| compound | space group | system | theory | Sb p contribution to the monolayer conduction band minimum [%] | Si s-projected share of the lowest unoccupied states of the isolated monolayer [%] | Si p contribution to the monolayer conduction band minimum [%] | Te s-projected share of the lowest unoccupied states of the isolated monolayer [%] | Te p contribution to the monolayer conduction band minimum [%] |
|---|---|---|---|---|---|---|---|---|
| BiSbSi$_2$Te$_6$ | R3 | orbitals: Bi Sb Si Te | r2SCAN+rVV10 | 22 | 6 | 10 | 17 | 20 |